First-principles data

[r²SCAN with semicore states] amorphous ternary oxide containing gallium and zinc in a mole ratio of 2 to 1, O atom (bonded to 2 Ga and 2 Zn at 1.91 to 2.08 Å), no defects, quench #5 (remark: such values missed their lab check; a learned potential made the glass; the sign means little, as η is near 1): nuclear quadrupole coupling constant C_Q of ¹⁷O = 1.94 MHz
[HSE06] monoclinic HfO2 (P21/c), Ca on Hf's site next to interstitial Cu, in its lowest form at each charge (remark: not checked against measurements): lowest of the three principal elastic dipole components, charge -1, Fermi level pinned to the VBM (positive = lattice dilation) = 12.7 eV, intermediate principal value of the elastic dipole tensor (positive = expansive) for charge state -1, Fermi level at the VBM = 18.9 eV, maximum eigenvalue of the elastic dipole tensor P_ij for q = -1 and E_F = E_VBM (positive = expansive) = 21.0 eV
[r²SCAN+rVV10] low-quartz SiO2 (0001) surface covered with geminal silanols at 9.7 OH groups per nm², etch step (*O)2SiF(OH) + HF(g) + HF(g) → (*O)2SiF2 + HF(g) + H2O(g) (HF replacing OH, with a second HF as the proton's relay), cell area 1.44 nm²: calculated thin-slab bandgap (before the etch step, surface states included) = 6.26 eV, calculated thin-slab band gap including surface states after the reaction step and removal of any gaseous product = 6.22 eV
[DD-r²SCAN] beta-gallium oxide (C2/m), O_i–H_i center, overall spin moment 1 μB when the defect charge is 0, 0 μB when it is -1, metastable arrangement when it is 0 (remark: one charge is never the lowest (negative U); such values missed their lab check): vertical PL energy, conduction band electron captured by the defect at q = 0 = 0.55 eV, vertical photoionization energy for electron emission from charge state -1 = 4.76 eV
[HSE06 ΔSCF on r²SCAN geometries] amorphous ternary oxide containing gallium and zinc in a mole ratio of 1 to 2, Zn atom (neighbours O at 1.90, 1.96 and 2.05 Å; H at 1.68 Å; nearest metal Zn at 2.79 Å; 1.68 Å from the defect) at an O vacancy holding two H (charge +2; as one H on metal and a hydroxyl; the missing O was bonded to 4 Zn; nearest metals Zn at 1.8 Å, Zn at 1.9 Å, Zn at 2.1 Å, Zn at 2.4 Å and Zn at 3.4 Å) (remark: not checked against measurements; a learned potential made the glass; without the cell's charged background, about 0.2 eV higher per unit of positive charge): Zn 2p chemical shift in binding energy, referenced to the average of all Zn sites in the defect-free film = 0.47 eV
[LAK on r²SCAN geometries] amorphous phase of InGaZnO4 (3 K/ps quench), O atom (bonded to 2 In, 1 Ga and 1 Zn at 1.83 to 2.33 Å), no defects, quench #6 (remark: such values missed their lab check; a learned potential made the glass): nuclear quadrupole coupling constant C_Q of ¹⁷O = -2.51 MHz
[rev-vdW-DF2] TS for inward diffusion of B into the stepped Ru(10-15) surface, 1.0 B atoms per nm², between the lowest-energy surface and subsurface (depth ≤ 2.15 Å) sites (remark: the highest saddle may be that of a move along the surface; the saddle leads to a state with a displaced host atom): maximum host-atom displacement = 1.49 angstrom, elastic energy of the host crystal = 2.43 eV
[r²SCAN+rVV10] cristobalite-like germanium diselenide (I-42d), Ni_Ge defect (remark: this charge state isn't settled): Bader charge of the Ni atom in charge state +1 = 0.53 e, Bader charge of the Ni atom in charge state 0 = 0.53 e
[r2SCAN] amorphous ternary oxide containing gallium and zinc in a mole ratio of 5 to 1, Ga atom (bonded to 4 O; 3.01 Å from the defect) at an O vacancy (charge +2; the missing O was bonded to 3 Ga; nearest metals Ga at 1.5 Å, Ga at 2.0 Å, Ga at 2.8 Å, Ga at 3.0 Å and Ga at 3.4 Å) (remark: such values missed their lab check; a learned potential made the glass): C_Q (e²qQ/h) of ⁷¹Ga = -22.6 MHz, EFG asymmetry parameter η = 0.07
[r2SCAN] calcium and tantalum co-doped tetragonal-phase HfO2 (P42/nmc), at 6.25% and 12.5% of cation sites, respectively, zero pressure, one Hf26Ta4Ca2O64 SQS (remark: not checked against measurements; the tetragonal cell is distorted, and is tetragonal only on average): min(a_pc, b_pc, c_pc) = 5.067 angstrom, pseudocubic lattice parameter b_pc, with a_pc ≤ b_pc ≤ c_pc = 5.091 angstrom, longest pseudocubic lattice parameter = 5.300 angstrom
[rev-vdW-DF2] CH3OH adsorbed on (321)-oriented molybdenum after prior adsorption of 2.4 C₅H₅ groups per nm², supercell area of 1.67 nm² (remark: this method missed its lab check on clean surfaces; the layer has a lower arrangement that the search missed): energy of adsorption (negative = exothermic) = -0.63 eV
[ωB97X-D3(BJ)] gaseous NbH3(SiH3)Cp: magnitude of the dipole moment = 4.12 D
[r²SCAN on r²SCAN+rVV10 geometries] OH- and NH-covered beta-phase Si3N4(0001) (6.0 and 6.0 per nm², respectively), N atom (in C11H24HfN3; bonded to 2 C and Hf; N-C 1.45 Å, N-Hf 2.03 Å) of reacted HfCp(NMe2)3 (turned into C11H24HfN3 (with H from the slab, on O)), surface coverage 0.67 nm⁻² (remark: the surface is metastable, as it has a lower form; other products may be lower): Q_Bader of N (ground state) = -1.27 e, net Bader charge of the core-ionized nitrogen atom, core-hole charge included = -1.19 e, screening electrons gained by the adsorbate with the core hole (Bader count, which overstates charge transfer) = 0.10
[PBEsol on rescaled r²SCAN geometries] Ru2Si (Pnma), free-standing [001] nanowire (d = 0.58 nm), 15 atoms per unit cell, composition Ru10Si5, T = 300 K, transport along the wire axis (remark: not checked against measurements; partly reconstructed from the ideal cut; functionals differ widely on its moments): ballistic conductance = 1.11 G₀, specific ballistic conductance G_b/A = 0.327 ×10¹⁵ S/m², ballistic conductance per unit area normalised by its bulk value = 0.599, (σ/τ)/(σ/τ)_bulk at equal constant τ = 0.222, percentage of ballistic conductance carried by majority-spin electrons = 48 %
[r²SCAN ΔSCF on r²SCAN+rVV10 geometries] bare h-La2O3(0001), F atom (in C4F3; bonded to C; F-C 1.33 Å) of reacted hexafluorobutadiene (split into 3 × F (on La) and C4F3 (on La and O)), surface coverage 0.83 nm⁻² (remark: its lab check passed, but had no case like this; other products may be lower; a little less sure, as it converged slowly): F 1s core-level binding energy (CLBE, from the surface's pre-adsorption vacuum level, aligned to one measured peak) = 692.68 eV
[PBEsol ΔSCF on HSE06 geometries] amorphous InGaZn4O7 capped with amorphous Al2O3, O atom (bonded to 3 Zn at 1.88 to 2.00 Å and 1 Sn at 2.24 Å; bonded to the added Sn; 6.1 Å into the amorphous InGaZn4O7 from the other interface) at Sn on Zn's site with added H (charge +1; 6.2 Å into the amorphous InGaZn4O7 from the interface) in a stack (remark: atoms' shifts narrowly missed their lab check; one small model of the interface; includes a wider rearrangement of the stack): O 1s core-level shift (CLS) referenced to the same atom in the defect-free cell = 0.21 eV, O 1s ΔBE, initial-state part (with defect minus without, same atom) = 0.44 eV, final-state relaxation contribution to the O 1s BE shift vs. the same atom with no defect = -0.23 eV
[PBEsol on r²SCAN geometries] Mo3Si (Pm-3n), Pd on Si's site (remark: not checked against measurements): Pd impurity formation energy, referenced to bulk Pd and bulk Si = 1.53 eV
[r2SCAN] amorphous In-Ga-Zn oxide (In:Ga:Zn = 4:2:3), O atom (bonded to 2 In, 1 Ga and 1 Zn; 3.55 Å from the defect) at an O vacancy with one H 2.2 Å away (charge -1; as H on metal; the missing O was bonded to 2 In and 2 Ga; the metals nearest to the vacant site are In at 1.5 Å, Zn at 1.7 Å, In at 2.3 Å, Ga at 2.8 Å and Ga at 3.7 Å) (remark: not checked against measurements; a learned potential made the glass; metals trap two of the electrons, and in HSE06 such forms are almost never as stable as charge +1; without the cell's charged background, about 0.2 eV higher per unit of positive charge; with the core hole its sign may differ): initial-state O 1s core-level shift (CLS) from the mean O binding energy in the defect-free film = 0.00 eV, initial-state chemical shift of the O 1s XPS binding energy from the same atom's defect-free value = -0.11 eV
[PBEsol ΔSCF on r²SCAN+rVV10 geometries] bixbyite Y2O3 exposing an adsorbate-free (111) plane, surface Y atom (bonded to 5 O, and to O of the adsorbate; 0.8 Å below the adsorbate-free surface's top heavy atom) beside reacted hexafluoroacetylacetone (enol) (split into C5HF6O2 (on Y) and H (on O)), surface coverage 0.52 nm⁻² (remark: its lab check passed, but had no case like this; its calibration, in a metal, may not carry over; other products may be lower; less sure for a transition metal in a compound): Y 3d5/2 core-level binding energy (CLBE, from the surface's pre-adsorption vacuum level, aligned to one measured peak) = 161.11 eV
[r2SCAN] amorphous ternary oxide containing indium and zinc in a mole ratio of 1 to 3, O atom (bonded to 1 In and 3 Zn; 3.41 Å from the defect) at interstitial H (charge -1; as H on metal; nearest metals Zn at 1.6 Å, Zn at 1.7 Å, In at 3.0 Å, Zn at 3.0 Å and In at 3.1 Å) (remark: not checked against measurements; a learned potential made the glass; the structure isn't a minimum in HSE06; usually not the lowest form at this charge; without the cell's charged background, about 0.2 eV higher per unit of positive charge; with the core hole its sign may differ): initial-state O 1s core-level shift (CLS) from the mean O binding energy in the defect-free film = 0.11 eV, initial-state chemical shift of the O 1s XPS binding energy from the same atom's defect-free value = -0.04 eV
[r2SCAN] aluminum phosphide (F-43m), cleavage fracture on (111) planes, cleaved between atomic layers 2.37 Å apart, one surface Al-terminated and the other P-terminated (remark: not checked against measurements; may depend on the slab's thickness): work of cleavage into two relaxed (1×1) surfaces = 3.63 J m⁻², ideal work of separation W_sep to create two unrelaxed surfaces = 3.72 J m⁻², unrelaxed work of separation per bond broken = 3.01 eV
[HSE06 on r²SCAN geometries] amorphous ternary oxide containing indium and gallium in a mole ratio of 1 to 2, O atom (bonded to 3 In; 2.79 Å from the defect) at interstitial H (charge +1; as a hydroxyl; nearest metals In at 2.5 Å, In at 2.5 Å, In at 2.7 Å, Ga at 2.7 Å and Ga at 2.7 Å) (remark: such values missed their lab check; a learned potential made the glass): nuclear quadrupole coupling constant C_Q of ¹⁷O = 5.52 MHz
[PBE0-D3(BJ)/SMD//B3LYP-D4] aqueous F⁻-induced Si–Si bond cleavage in SiH3–SiH3, a cluster model for silicon, plus 2 explicit H2O, etchant conc. 1 M, proceeding associatively (remark: this method missed its lab check; no saddle was found, so a constrained structure stands in for it; in ωB97M-V/SMD it lies below a neighboring minimum, so is no barrier from that side): Gibbs free energy ΔG at 25 °C of the second transition state, in which the Si–Si bond breaks, referenced to infinitely separated reactants = 74.8 kJ mol⁻¹
[r²SCAN+rVV10] Si0.5Ge0.5(100), with OH on each dimer's Si and H on its Ge, on alternate sides of the row, band of the bend of OH bonded to Si (mixed with the Si-O stretch of OH bonded to Si; motion of the slab's own bonds; one mode per cell), 1.2 nm² cell (remark: one random arrangement of the alloy): assigned motion's contribution to the vibrational band = 41 %